DFT results

Calculations on the reaction Mo(C6H6)2 → C12H11Mo* + H* (by C-H scission, on the surface's metal atoms) on pristine cubic TaN(100), distorted (1.54 nm² cell) with RPBE//r²SCAN+rVV10 (remark: not checked against measurements; a structure isn't fully relaxed; its electronic state is in doubt; the ideal slab's distortion is peculiar to this cell) yield a reaction energy to the adsorbed products relative to the separated reactants (annealed surface) of -0.43 eV.
Calculations on the reaction C2H5S* → C2H5* + S* at a full inhibitor layer of diethyl disulfide (bound by Et2S2 → 2 C2H5S*; 2.6 per nm²) on clean (110) facet of Mo (1.54 nm² cell) with transition-state theory on r²SCAN+rVV10 (remark: this method missed its lab check on layers' densities and losses; with estimated vibrations) yield an Arrhenius activation energy E_a,f of the forward step, T = 250 °C of 0.46 eV, a common logarithm of the preexponential factor (in s⁻¹) of the forward rate constant at 250 °C of 13.2, a log10 of the forward rate constant in s⁻¹ at 250 °C of 8.8 and a log10 of forward reaction events per site per second at 250 °C, disregarding the reverse reaction of 8.8.
With transition-state theory on rev-vdW-DF2//r²SCAN+rVV10, we obtain for MoO2Cl2 adsorbed on a full inhibitor layer of aniline (bound by aniline → C6H6N* + H*; 1.7 per nm²) on bare a-HfO2 (1.19 nm² cell, gas at 10 Pa) (remark: not checked against measurements; one patch of a glass that a learned potential made; with estimated vibrations) a log10 of the equilibrium fractional coverage of the molecular (non-dissociated) precursor state at 400 °C, ignoring its reactions of -4.1.
With transition-state theory on r²SCAN+rVV10, we obtain for tricarbonyl(trimethylenemethane)ruthenium adsorbed on a full inhibitor layer of (dimethylamino)dimethyl(3,3,3-trifluoropropyl)silane (bound by SiMe2(C2H4CF3)(NMe2) + H* → SiC5H10F3* + C2H7N; 2.1 per nm²), less one molecule per cell, on amorphous SiO2 with 4.1 OH per nm² (1.45 nm² cell) (remark: not checked against measurements; one patch of a glass that a learned potential made; the slab has a lower form; with estimated vibrations) an Arrhenius activation energy of molecular desorption at 250 °C of 0.54 eV, a log10 of the desorption prefactor of the molecularly adsorbed species in s⁻¹ at 250 °C of 17.6, a log10 of the rate coefficient for molecular desorption in s⁻¹ at 150 °C of 11.0 and a log10 of the rate coefficient for molecular desorption in s⁻¹ at 250 °C of 12.3.